Calculations on a 4-atom Re cluster on monolayer MoTe2 (lowest form found, unreacted with the surface) with HSE06+D3(BJ)//r2SCAN+rVV10 (remark: the same calculation in r2SCAN+rVV10 missed its lab check; an atom lies within the surface; includes the cost of raising sunken adatoms to the surface; rests on an intact structure that is metastable against reacting with the surface) yield a binding energy per atom against isolated adatoms (positive if bound) of -1.25 eV. With HSE06 ΔSCF on r2SCAN+rVV10 geometries, we obtain for a C atom (bonded to 3 H and C; one of 9 alike) of intact adsorbed Al(tBu)3 on silanol-terminated SiO₂ (α-cristobalite, (101) face) with 4.9 single ≡Si–OH sites per nm² (coverage 0.61 per nm²) (remark: not checked against measurements) a core-level C 1s binding-energy shift (relative to C bonded to 3 H and C in gaseous Al(tBu)3, a mean over 9 such atoms) of -0.85 eV.